Simulation summary

Crystal & System & Theory & Remark & net reaction energy to the desorbed, separated products [eV] \\
\hline
otherwise clean Si(001)-(2×1) with rebonded SB step edges & reaction Cl* + H* → HCl(g) (recombinative desorption) at two neighbouring rebonded atoms at a step's foot (Ge-Cl and Ge-H), 4.73 nm² cell & r²SCAN+rVV10 & not checked against measurements; a structure isn't fully relaxed; the steps were kept buckled, though a level form with spins is lower in some methods & 2.13 \\